Computed values

CH₃C* → CH₂C* + H* on Pt(111) by harmonic transition-state theory on rev-vdW-DF2 (remark: this method missed its lab check on barriers) -> log10 of the rate constant of the forward reaction in s⁻¹ at 200 °C 2.1, log10 of the rate constant of the forward reaction in s⁻¹ at 300 °C 3.9, log10 of the rate constant of the forward reaction in s⁻¹ at 400 °C 5.3, log10 of the reverse reaction rate per site in s⁻¹ at unit coverages and 300 °C 6.2
the reaction CCF2* → CCF* + F* on Ir(111) by harmonic transition-state theory on RPBE//rev-vdW-DF2 -> log10 of the rate constant of the forward reaction in s⁻¹ at 200 °C 2.5, log10 of the rate constant of the forward reaction in s⁻¹ at 300 °C 4.3, log10 of the rate constant of the forward reaction in s⁻¹ at 400 °C 5.6, log10 of the reverse reaction rate per site in s⁻¹ at unit coverages and 300 °C 9.6
reaction CpH* → (Cp)* + H* on Si-terminated IrSi(011) (axes b < a < c) by harmonic transition-state theory on r²SCAN+rVV10//rev-vdW-DF2 (remark: the same calculation in rev-vdW-DF2 missed its lab check on barriers) -> log10 of the rate constant of the forward reaction in s⁻¹ at 200 °C 3.9, log10 of the rate constant of the forward reaction in s⁻¹ at 300 °C 5.6, log10 of the rate constant of the forward reaction in s⁻¹ at 400 °C 6.8, log10 of the reverse reaction rate per site in s⁻¹ at unit coverages and 300 °C 7.1, log10 of the reaction probability per gas-surface collision at 300 °C 0.0
reaction cyclo[CH(Si)CHCHCHCH]* → (Cp)* + Si* on Si-terminated C49-TiSi2(021) (axes a < c < b) by harmonic transition-state theory on rev-vdW-DF2 (remark: this method missed its lab check on barriers) -> log10 of the rate constant of the forward reaction in s⁻¹ at 200 °C 5.6, log10 of the rate constant of the forward reaction in s⁻¹ at 300 °C 6.8, log10 of the rate constant of the forward reaction in s⁻¹ at 400 °C 7.6, log10 of the reverse reaction rate per site in s⁻¹ at unit coverages and 300 °C 8.1
reaction RuO(Cp)* → RuO* + (Cp)* on Ru(10-11) by harmonic transition-state theory on optB88-vdW//rev-vdW-DF2 (remark: the same calculation in rev-vdW-DF2 missed its lab check on barriers; DFT didn't follow the whole path) -> log10 of the rate constant of the forward reaction in s⁻¹ at 200 °C 5.9, log10 of the rate constant of the forward reaction in s⁻¹ at 300 °C 7.1, log10 of the rate constant of the forward reaction in s⁻¹ at 400 °C 7.9, log10 of the reverse reaction rate per site in s⁻¹ at unit coverages and 300 °C 4.9
dissociation of adsorbed Al(N(CH₃)₂)2 into adsorbed Al(N(CH₃)₂) and N(CH₃)₂ on Al/Ir-terminated IrAl(110) by harmonic transition-state theory on r²SCAN+rVV10//rev-vdW-DF2 (remark: the same calculation in rev-vdW-DF2 missed its lab check on barriers) -> log10 of the rate constant of the forward reaction in s⁻¹ at 200 °C 4.5, log10 of the rate constant of the forward reaction in s⁻¹ at 300 °C 6.2, log10 of the rate constant of the forward reaction in s⁻¹ at 400 °C 7.3, log10 of the reverse reaction rate per site in s⁻¹ at unit coverages and 300 °C 8.4
Si* + MoOCl₄* → SiCl* + MoOCl₃* on Si-terminated tetragonal MoSi₂(112) by harmonic transition-state theory on r²SCAN+rVV10//rev-vdW-DF2 (remark: the same calculation in rev-vdW-DF2 missed its lab check on barriers; the surface itself rearranges) -> log10 of the site-normalized forward rate constant in s⁻¹ at unit coverages, 200 °C 5.1, log10 of the site-normalized forward rate constant in s⁻¹ at unit coverages, 300 °C 6.4, log10 of the site-normalized forward rate constant in s⁻¹ at unit coverages, 400 °C 7.3, log10 of the reverse reaction rate per site in s⁻¹ at unit coverages and 300 °C -1.5
surface reaction TaNCl₂(ads) + H(ads) → TaNCl(ads) + HCl(ads) on N-terminated ε-TaN(10-11) by harmonic transition-state theory on r²SCAN+rVV10//rev-vdW-DF2 (remark: the same calculation in rev-vdW-DF2 missed its lab check on barriers; only an estimate, as no saddle converged; a reactant or product has no intact minimum) -> log10 of the site-normalized forward rate constant in s⁻¹ at unit coverages, 200 °C -31.8, log10 of the site-normalized forward rate constant in s⁻¹ at unit coverages, 300 °C -24.0, log10 of the site-normalized forward rate constant in s⁻¹ at unit coverages, 400 °C -18.5
dissociation of adsorbed SiIOH into adsorbed OH and SiI on the Si-terminated (112) surface of tetragonal WSi₂ by harmonic transition-state theory on optB88-vdW//rev-vdW-DF2 (remark: the same calculation in rev-vdW-DF2 missed its lab check on barriers) -> log10 of the rate constant of the forward reaction in s⁻¹ at 200 °C 8.0, log10 of the rate constant of the forward reaction in s⁻¹ at 300 °C 8.8, log10 of the rate constant of the forward reaction in s⁻¹ at 400 °C 9.3, log10 of the reverse reaction rate per site in s⁻¹ at unit coverages and 300 °C 6.7
reaction CH₃* + O* → CH₂* + OH* on the Mo(111) surface by harmonic transition-state theory on rev-vdW-DF2 (remark: this method missed its lab check on barriers) -> log10 of the site-normalized forward rate constant in s⁻¹ at unit coverages, 200 °C 2.6, log10 of the site-normalized forward rate constant in s⁻¹ at unit coverages, 300 °C 4.4, log10 of the site-normalized forward rate constant in s⁻¹ at unit coverages, 400 °C 5.6, log10 of the reverse reaction rate per site in s⁻¹ at unit coverages and 300 °C 8.7
Hf(NH₂)Br(a) → Hf(NH₂)(a) + Br(a) on HfN(100)-Hf/N by harmonic transition-state theory on r²SCAN+rVV10//rev-vdW-DF2 (remark: the same calculation in rev-vdW-DF2 missed its lab check on barriers; the program warned about an electronic state) -> log10 of the rate constant of the forward reaction in s⁻¹ at 200 °C 1.8, log10 of the rate constant of the forward reaction in s⁻¹ at 300 °C 3.7, log10 of the rate constant of the forward reaction in s⁻¹ at 400 °C 5.0, log10 of the reverse reaction rate per site in s⁻¹ at unit coverages and 300 °C 10.8
CH₃N(CH₃)CH₂CN(CH₂)CH₃(a) → CH₃N(CH₃)CH₂CN(CH)CH₃(a) + H(a) on CoAl(110)-Al/Co by harmonic transition-state theory on RPBE//rev-vdW-DF2 -> log10 of the rate constant of the forward reaction in s⁻¹ at 200 °C 9.8, log10 of the rate constant of the forward reaction in s⁻¹ at 300 °C 10.4, log10 of the rate constant of the forward reaction in s⁻¹ at 400 °C 10.8, log10 of the reverse reaction rate per site in s⁻¹ at unit coverages and 300 °C 5.6
reaction Ti(N(CH3)2)2Cl* + AlH(CH3)2Cl* → TiH(N(CH3)2)2Cl* + Al(CH3)2Cl* on Al-terminated γ-TiAl(110) by harmonic transition-state theory on rev-vdW-DF2 (remark: this method missed its lab check on barriers; a bond is so stretched that an adsorbate may be little more than its pieces; the barrier may be far too high, as the path may not begin at the reactant's lowest pose) -> log10 of the site-normalized forward rate constant in s⁻¹ at unit coverages, 200 °C 3.1, log10 of the site-normalized forward rate constant in s⁻¹ at unit coverages, 300 °C 4.7, log10 of the site-normalized forward rate constant in s⁻¹ at unit coverages, 400 °C 5.8
reaction Rh(hfac)* → Rh* + hfac* on Rh(111), hfac: hexafluoroacetylacetonate by harmonic transition-state theory on optB88-vdW//rev-vdW-DF2 (remark: the same calculation in rev-vdW-DF2 missed its lab check on barriers) -> log10 of the rate constant of the forward reaction in s⁻¹ at 200 °C 7.7, log10 of the rate constant of the forward reaction in s⁻¹ at 300 °C 8.5, log10 of the rate constant of the forward reaction in s⁻¹ at 400 °C 9.0, log10 of the reverse reaction rate per site in s⁻¹ at unit coverages and 300 °C 10.2
dissociation of adsorbed CH₂C into CHC* and H* on Al-terminated θ-CuAl₂(001) by harmonic transition-state theory on r²SCAN+rVV10//rev-vdW-DF2 (remark: the same calculation in rev-vdW-DF2 missed its lab check on barriers) -> log10 of the rate constant of the forward reaction in s⁻¹ at 200 °C -2.2, log10 of the rate constant of the forward reaction in s⁻¹ at 300 °C 0.5, log10 of the rate constant of the forward reaction in s⁻¹ at 400 °C 2.4
reaction Mo(N(CH3)2)2(NH2)* → Mo(N(CH3)2)2* + NH2* on Mo/N-terminated β-Mo2N(001) by harmonic transition-state theory on RPBE//rev-vdW-DF2 -> log10 of the rate constant of the forward reaction in s⁻¹ at 200 °C -0.4, log10 of the rate constant of the forward reaction in s⁻¹ at 300 °C 1.7, log10 of the rate constant of the forward reaction in s⁻¹ at 400 °C 3.2, log10 of the reverse reaction rate per site in s⁻¹ at unit coverages and 300 °C 5.3
Ti(HCl)NCl₂* → TiNCl₂* + HCl* on N/Ti-terminated TiN(100) by harmonic transition-state theory on rev-vdW-DF2 (remark: this method missed its lab check on barriers; a bond is so stretched that an adsorbate may be little more than its pieces; freeing the products takes more than this barrier; a reactant or product has no intact minimum) -> log10 of the rate constant of the forward reaction in s⁻¹ at 200 °C 11.8, log10 of the rate constant of the forward reaction in s⁻¹ at 300 °C 12.0, log10 of the rate constant of the forward reaction in s⁻¹ at 400 °C 12.1
the reaction CCN* → C2* + N* on Al/Ni-terminated NiAl(110) by harmonic transition-state theory on r²SCAN+rVV10//rev-vdW-DF2 (remark: the same calculation in rev-vdW-DF2 missed its lab check on barriers) -> log10 of the rate constant of the forward reaction in s⁻¹ at 200 °C -6.3, log10 of the rate constant of the forward reaction in s⁻¹ at 300 °C -3.1, log10 of the rate constant of the forward reaction in s⁻¹ at 400 °C -0.9, log10 of the reverse reaction rate per site in s⁻¹ at unit coverages and 300 °C -7.1
AlHCl₂(ads) → AlCl₂(ads) + H(ads) on Al-terminated Al₃Ti(110) by harmonic transition-state theory on RPBE//rev-vdW-DF2 -> log10 of the rate constant of the forward reaction in s⁻¹ at 200 °C 9.9, log10 of the rate constant of the forward reaction in s⁻¹ at 300 °C 10.6, log10 of the rate constant of the forward reaction in s⁻¹ at 400 °C 11.1, log10 of the reverse reaction rate per site in s⁻¹ at unit coverages and 300 °C 10.6, log10 of the reaction probability per gas-surface collision at 300 °C 0.0
reaction Ti(N(CH3)2)4* + H* → Ti(N(CH3)2)3* + HN(CH3)2* on Si-terminated TiSi(210) (axes b < c < a) by harmonic transition-state theory on RPBE//rev-vdW-DF2 -> log10 of the site-normalized forward rate constant in s⁻¹ at unit coverages, 200 °C 8.0, log10 of the site-normalized forward rate constant in s⁻¹ at unit coverages, 300 °C 8.9, log10 of the site-normalized forward rate constant in s⁻¹ at unit coverages, 400 °C 9.6, log10 of the reverse reaction rate per site in s⁻¹ at unit coverages and 300 °C -1.8
the reaction Co(Me-amd)* → Co(CH3NC(CH3)NCH2)* + H* on Co/Si-terminated CoSi2(110), Me-amd: N,N'-dimethylacetamidinate by harmonic transition-state theory on optB88-vdW//rev-vdW-DF2 (remark: the same calculation in rev-vdW-DF2 missed its lab check on barriers) -> log10 of the rate constant of the forward reaction in s⁻¹ at 200 °C 4.8, log10 of the rate constant of the forward reaction in s⁻¹ at 300 °C 6.2, log10 of the rate constant of the forward reaction in s⁻¹ at 400 °C 7.2, log10 of the reverse reaction rate per site in s⁻¹ at unit coverages and 300 °C 6.5
the reaction SiCl2CH3* → CH3* + SiCl2* on Ni(111) by harmonic transition-state theory on optB88-vdW//rev-vdW-DF2 (remark: the same calculation in rev-vdW-DF2 missed its lab check on barriers) -> log10 of the rate constant of the forward reaction in s⁻¹ at 200 °C 4.2, log10 of the rate constant of the forward reaction in s⁻¹ at 300 °C 5.6, log10 of the rate constant of the forward reaction in s⁻¹ at 400 °C 6.6, log10 of the reverse reaction rate per site in s⁻¹ at unit coverages and 300 °C 7.0
SiF₃I(ads) → SiF₂I(ads) + F(ads) on Si-terminated TaSi₂(10-12) by harmonic transition-state theory on rev-vdW-DF2 (remark: this method missed its lab check on barriers; a lower path, on which other bonds change too, may exist) -> log10 of the rate constant of the forward reaction in s⁻¹ at 200 °C 3.9, log10 of the rate constant of the forward reaction in s⁻¹ at 300 °C 5.4, log10 of the rate constant of the forward reaction in s⁻¹ at 400 °C 6.4, log10 of the reverse reaction rate per site in s⁻¹ at unit coverages and 300 °C -0.3, log10 of the reaction probability per gas-surface collision at 300 °C -8.2
reaction Ru(dmbd)(CO)3* → Ru(CH3C(CH2)C(CH2)CH2)(CO)3* + H* on Ru/Si-terminated CsCl-type RuSi(110), dmbd: 2,3-dimethylbutadiene by harmonic transition-state theory on RPBE//rev-vdW-DF2 (remark: the reactant is unbound in this method, so this means little) -> log10 of the rate constant of the forward reaction in s⁻¹ at 200 °C 1.4, log10 of the rate constant of the forward reaction in s⁻¹ at 300 °C 3.3, log10 of the rate constant of the forward reaction in s⁻¹ at 400 °C 4.7